DFT results

Crystal  Space group  Theory  Wavenumber of the lowest-lying optical phonon at the Brillouin zone centre (negative if imaginary) [cm-1]
SrHfCuAs2  I-4m2  PBEsol  68.72
ScCuSe2  R-3m  r2SCAN  62.96